DFT results

With r2SCAN, we obtain for Na4H4TeS3 (P1) a polycrystalline transverse sound velocity of 2.059 km/s and an elastic Debye temperature θD of 259.9 K.
Calculations on Mg5AsP7 (Cm) with PBEsol yield a polycrystalline transverse sound velocity of 3.920 km/s and an elastic Debye temperature θD of 490.0 K.
With Stillinger-Weber (force field), we obtain for CdHg3Te2Se2 (C2) a polycrystalline transverse sound velocity of 1.543 km/s and an elastic Debye temperature θD of 164.3 K.
Calculations on LaCo2SiAs (I4mm) with PBEsol yield a polycrystalline transverse sound velocity of 3.139 km/s and an elastic Debye temperature θD of 412.1 K.
Calculations on YSc2AlN4 (Pm) with PBEsol yield a polycrystalline transverse sound velocity of 3.422 km/s and an elastic Debye temperature θD of 482.9 K.
Calculations on Ra4Sr2Se5S (C2/m) with PET-MAD-S 1.6+D3(BJ) (machine-learned potential) yield a polycrystalline transverse sound velocity of 1.988 km/s and an elastic Debye temperature θD of 199.8 K.
With r2SCAN, we obtain for Ca3CdF8 (Pm-3m) a polycrystalline transverse sound velocity of 3.248 km/s and an elastic Debye temperature θD of 455.1 K.
With PBEsol, we obtain for Sr2LaTaO6 (C2/m) a polycrystalline transverse sound velocity of 2.700 km/s and an elastic Debye temperature θD of 366.5 K.
With PBEsol, we obtain for Na4Se3S (P3m1) a polycrystalline transverse sound velocity of 1.986 km/s and an elastic Debye temperature θD of 228.7 K.
With PET-OMat-S (machine-learned potential), we obtain for LaLuCo2Si2 (Imma) (remark: doubtful: it relaxed to a cell whose proportions differ from the given one's by over 8%) a polycrystalline transverse sound velocity of 2.443 km/s and an elastic Debye temperature θD of 306.8 K.
With PET-MAD-S 1.6 (machine-learned potential), we obtain for InGaAlBAs3N (P1) a polycrystalline transverse sound velocity of 3.171 km/s and an elastic Debye temperature θD of 400.1 K.
Calculations on Ba2Cd2Cu4ZnHg (C222) with PET-MAD-S 1.6 (machine-learned potential) yield a polycrystalline transverse sound velocity of 1.456 km/s and an elastic Debye temperature θD of 173.6 K.
With LDA, we obtain for LuInP2O8 (I-4m2) a polycrystalline transverse sound velocity of 3.445 km/s and an elastic Debye temperature θD of 516.8 K.
Calculations on Cd2Hg2SeS2Te (Pm) with PBEsol yield a polycrystalline transverse sound velocity of 1.460 km/s and an elastic Debye temperature θD of 161.4 K.
Calculations on Na3LuBrCl5 (P1) with HISS yield a polycrystalline transverse sound velocity of 1.812 km/s and an elastic Debye temperature θD of 200.6 K.
With PBEsol, we obtain for Ti2PtPd (Cmmm) a polycrystalline transverse sound velocity of 2.675 km/s and an elastic Debye temperature θD of 362.4 K.
With rVV10, we obtain for Be3SO2 (Cmc2_1) a polycrystalline transverse sound velocity of 6.133 km/s and an elastic Debye temperature θD of 964.1 K.
Calculations on Ga4P2AsSb (I-4) with PBEsol yield a polycrystalline transverse sound velocity of 2.985 km/s and an elastic Debye temperature θD of 348.6 K.
Calculations on Sr2La2Ag2SeS5 (Cm) with PET-OMAD-S (machine-learned potential) yield a polycrystalline transverse sound velocity of 1.888 km/s and an elastic Debye temperature θD of 215.4 K.
With HSE06, we obtain for SrMgMnPt2 (I-4m2) (remark: not the ground state) a polycrystalline transverse sound velocity of 1.899 km/s and an elastic Debye temperature θD of 228.0 K.
With PBEsol, we obtain for BeInAlTeSe3 (P1) a polycrystalline transverse sound velocity of 2.193 km/s and an elastic Debye temperature θD of 247.6 K.
Calculations on W2IrRh5 (Amm2) with PET-OMat-S (machine-learned potential) yield a polycrystalline transverse sound velocity of 3.130 km/s and an elastic Debye temperature θD of 427.2 K.
Calculations on W2Ni6MgZn3 (I4mm) with MACE-MPA-0 (machine-learned potential) yield a polycrystalline transverse sound velocity of 2.552 km/s and an elastic Debye temperature θD of 363.5 K.
With PBEsol, we obtain for W3Fe5 (P4/mmm) a polycrystalline transverse sound velocity of 2.613 km/s and an elastic Debye temperature θD of 375.4 K.